Calculated properties

O vacancy with added H near the amorphous Al2O3/amorphous SiO2 interface, at a depth of 5.2 Å in amorphous Al2O3 from interface 1
functional: TASK
remark: one site in one model; a metastable level in HSE06; the glass itself may hold the carrier; includes a wider rearrangement of the stack; its depth differs with its charge; the same calculation in HSE06 missed its lab check
ε(+1/0) − E_VBM, a-Al2O3: 5.77 eV

amorphous In-Ga oxide (In:Ga = 1:5), O atom (neighbours Ga at 1.87 Å (which has 4 O), Ga at 1.98 Å (4 O), Ga at 1.99 Å (4 O), In at 2.28 Å (6 O); H at 2.28 Å; 2.28 Å from the defect) at an O vacancy holding two H (charge 0; as two H on metals; the missing O was bonded to 3 Ga; nearest metals Ga at 2.0 Å, Ga at 2.1 Å, Ga at 2.5 Å, Ga at 3.4 Å and In at 3.5 Å)
functional: LAK on r²SCAN geometries
remark: such values missed their lab check; a learned potential made the glass
C_Q(¹⁷O): -1.70 MHz
EFG asymmetry parameter η: 0.83

Ni(CH3N(CH2)CH2CH2N(CH3)CH3)Cl2 on the Al termination of NiAl(100)
functional: RPBE//rev-vdW-DF2
remark: the same calculation in rev-vdW-DF2 missed its lab check
formation energy w.r.t. Ni(s) + CH4(g) + NH3(g) + HCl(g) + H2(g): 3.27 eV

GaSb (gallium(III) antimonide) (#216), [111] tensile deformation with full transverse and shear relaxation
functional: r2SCAN
lowest normal-mode frequency of a small supercell at tensile strain ε = 10% (centre-of-mass translations omitted, negative for an unstable mode): 1.64 THz
lowest normal-mode frequency of a small supercell at tensile strain ε = 12.5% (centre-of-mass translations omitted, negative for an unstable mode): 1.70 THz

S diffusion into the Ta(110) surface, 1.6 S nm⁻², initial state: lowest-energy site ≤ 2.15 Å deep, final state: lowest-energy site 2.15–4.3 Å deep
functional: RPBE on rescaled rev-vdW-DF2 geometries
remark: not checked against measurements; a host atom moved far off its site; the saddle leads to a state with a displaced host atom
energy barrier for the entire pathway, neglecting zero-point vibrational energy: 1.85 eV

quartz (silicon(IV) oxide) (#154), pair made of an O monovacancy and the H interstitial, N↑ − N↓ equivalent to 1 μB at q = 0 and 0 μB at q = -1, higher-lying local minimum at q = 0
functional: HISS
remark: one charge is never the lowest (negative U)
mass-weighted displacement ΔQ between charge states 0 and -1: 8.79 amu^½ Å
largest single-atom relaxation between charge states 0 and -1: 1.48 Å

CH3O adsorbate on Ru(10-15) predosed with 2.2 tmm per square nanometre, 1.35 nm² cell, tmm: trimethylenemethane
functional: r²SCAN+rVV10//rev-vdW-DF2
remark: the same calculation in rev-vdW-DF2 missed its lab check on clean surfaces; the layer rearranges into a lower form than its reference; the search may have missed a lower arrangement of the layer
formation energy E_f with respect to gaseous CH4, H2O and H2: 0.15 eV
change in adsorbate binding energy from the clean surface (positive = weakened, negative = strengthened): 0.20 eV

substitutional C on the Si site with added F near the SiO2/4H-SiC{0001} interface, d = 0.8 Å into 4H-SiC, interface 1: SiO2/Si-face 4H-SiC(0001)
functional: HISS
remark: one site in one model; not checked against measurements
Eb(F) at constant q = 0 (vs. free F atom, Eb > 0 means bound): 5.26 eV
Eb(F) at constant q = -1 (vs. free F atom, Eb > 0 means bound): 4.01 eV
energy released on binding a free F atom with the Fermi level in the middle of the 4H-SiC band gap: 5.26 eV
Eb vs. free F atom (EF = Ec of 4H-SiC, > 0 if bound): 4.81 eV

interstitial O in amorphous In-Ga-Zn oxide (In:Ga:Zn = 1:2:1), at a site where it rests at charge 0 as a peroxide ion, with O bonded to In at 2.11 Å, In at 2.21 Å, and O bonded to Zn at 2.03 Å, Zn at 2.21 Å, In at 2.25 Å
functional: r2SCAN
remark: a learned potential made the glass; not checked against measurements, and a related check on crystals missed; one site in one model
(2-/0) level relative to the valence band maximum: 0.96 eV

cubic gallium monoarsenide, pair made of a N substitutional on As and the H interstitial, charge 0, spin 1/2, about C3v symmetry, nucleus: As with 4 Ga at 2.45 Å, 6.08 Å from the atom with the most spin, mean of 3 alike
functional: DD-PBE0 on HSE06 geometries
arsenic-75 quadrupolar coupling constant CQ: -3.18 MHz
net unpaired spin inside the atomic Voronoi polyhedron: 0.020 electrons

amorphous InZnO_x (In/Zn = 1/2), Zn atom (bonded to 5 O at 1.89 to 2.40 Å), melt-quench model no. 4, without defects
functional: r²SCAN with semicore states
remark: such values missed their lab check; a learned potential made the glass
⁶⁷Zn quadrupole coupling constant (C_Q): -29.4 MHz

cubic SrTiO3 (Pm-3m) with Ce on 12.5% of the Ti sites (2.1×10²¹ cm⁻³), periodic array of neutral dopants, at the undoped r2SCAN lattice, no spin-orbit coupling
functional: HSE06 on r²SCAN geometries
remark: not checked against measurements; forms that distort the whole host were lower
number of free carriers per dopant atom in the host bands: 0.00

monoclinic ZrO2 (P21/c), F on O's site next to Sr on Zr's site, charge 0, spin 1/2, on the O site with 3 Zr at a mean 2.09 Å, about C1 symmetry, nucleus: Zr with 7 O at 2.03 to 2.44 Å, 2.05 Å from the atom with the most spin
functional: DD-PBE0 on HSE06 geometries
remark: this charge is never the stable one
e²qQ/h (⁹¹Zr): 30.0 MHz
net unpaired spin inside the atomic Voronoi polyhedron: -0.016 electrons

amorphous 3:2:1 indium-gallium-zinc oxide, O atom (bonded to 3 In and 1 Zn; 3.17 Å from the defect) at an O vacancy (charge +2; the missing O was bonded to 2 In and 1 Ga; nearest metals Ga at 2.1 Å, In at 2.4 Å, In at 2.4 Å, In at 3.5 Å and Ga at 3.7 Å)
functional: r2SCAN
remark: such values missed their lab check; a learned potential made the glass
C_Q(¹⁷O): -3.54 MHz
EFG asymmetry parameter η: 0.69

HBr/Si(111)-(2×2) (adatoms plus rest atoms) at 7.8 HBr nm⁻², from the clean surface, reaction HBr(g) → HBr(surface, split or whole), 1.53 nm² surface cell
functional: HSE06//r²SCAN+rVV10
remark: r2SCAN+rVV10 missed its lab check on metals; a rebuilt layer, which a real surface needn't reach
integral reaction energy at this coverage, averaged from zero coverage: -1.62 eV
mean energy change of the reaction on going from 5.9 nm⁻² to this coverage: -0.15 eV

Ta(CH3O)(NH2)* → Ta(CH3O)* + NH2* on TaN(10-11) (ε phase, N-term.)
functional: optB88-vdW//rev-vdW-DF2
remark: this method puts whole depositions too far uphill
reaction energy relative to isolated adsorbed species, without coadsorbate interactions: -0.15 eV

hydroxylated anatase TiO2(001) surface (4.7 terminal OH/nm²), C atom (bonded to 3 H and O; one of 3 alike) of intact adsorbed Si(nPr)(OMe)3, coverage 0.78 × 10¹⁴ cm⁻²
functional: r²SCAN on r²SCAN+rVV10 geometries
remark: the real surface's full reconstruction is left out
Bader effective charge of carbon in the ground state: 0.49 e
final-state Bader charge of C, including the core-hole charge: -0.58 e
ΔN_Bader of the adsorbate (core-hole state minus ground state, overestimates charge transfer): 0.13
spread of the C 1s initial-state shifts across like atoms (highest minus lowest): 0.47 eV

alpha-aluminum(III) oxide, pair made of an O monovacancy and an O monovacancy, spin state with total moment 0 μB for defect charge 0 and 1 μB for defect charge -1
functional: DD-r²SCAN
mass-weighted displacement ΔQ between charge states 0 and -1: 2.49 amu^½ Å
largest single-atom relaxation between charge states 0 and -1: 0.29 Å

bare GaN(10-10) surface, intact adsorbed MoF6, coverage 1.01 × 10¹⁴ cm⁻²
functional: r²SCAN on r²SCAN+rVV10 geometries
ΔE_vac (adsorbate-covered minus adsorbate-free surface): 0.96 eV

bare Mo(110) surface, one impact of a neutral 50 eV Ar atom, incident angle 75° (0° = normal), undeflected path 1.83 Å from one Mo and 1.43 Å from a second, both in the top layer, sample at 0 K, depths referenced to the topmost host atom, negative outward
functional: r²SCAN molecular dynamics
remark: one trajectory, not a mean
kinetic energy of the substrate at t = 153.8 fs: 0.38 eV
kinetic energy of the substrate at t = 199 fs: 0.67 eV

reaction Rh(cod)(Cp)* → Rh(cyclo[CH2CH2CHCHCH2CHCHCH])(Cp)* + H* on Rh(111) precovered with 7.6 CO per nm², 1.57 nm² cell, cod: 1,5-cyclooctadiene
functional: harmonic transition-state theory on r²SCAN+rVV10//rev-vdW-DF2
remark: the same calculation in rev-vdW-DF2 missed its lab check on clean surfaces' barriers; the barrier may be too high, as the path starts above the reactants' lowest state; any barrier to entering the layer is left out; the slab's lower magnetic state isn't used; may be too fast, as any rise to the separated fragments isn't counted
log₁₀ of the reaction probability per gas-surface collision at 300 °C, without blocking by the layer: 0.0

free-standing (010) slab of polar orthorhombic (Pca21) ZrO2 with 6 cation layers, c as the polar axis, adsorbate-free 2×1 supercell of area 54 Å² containing 2 Y_Zr and 1 V_O, dopants in the second cation layer from the surface
functional: r²SCAN+rVV10
remark: not checked against measurements; the doped film is only metastable; the k-mesh can miss a band edge
ionisation potential of the dopant-side surface: 7.99 eV
ionization energy I of the face farther from the dopants: 7.67 eV
χ (dopant-side surface): 4.30 eV
E_vac − E_CBM at the far surface: 3.99 eV
theoretical band-gap energy (counting any surface states): 3.68 eV

perovskite SrTiO3 with 4 Ba for Sr in 8 formula units, one quasi-random cell, (110) film clamped to the lattice of SrRuO3, space group Ama2, pseudocubic axes a ≤ b
functional: LDA
remark: not checked against measurements; functionals give different space groups; for one orientation of the dopants; omits the quantum motion that keeps real SrTiO3 non-polar; includes local shifts around the defects
average a-axis polar displacement of titanium atoms: 0.054 Å
mean Ti polar displacement along the b axis: 0.054 Å
polar displacement parallel to c averaged over titanium sites: 0.000 Å

isolated Co adatom on Co-doped Cu(111) (25% substitution in the first layer)
functional: RPBE
remark: the same calculation in r2SCAN+rVV10 missed its lab check on metal adatoms; the added element's arrangement is assumed
adsorption energy referenced to the isolated gas-phase atom (negative if bound): -2.997 eV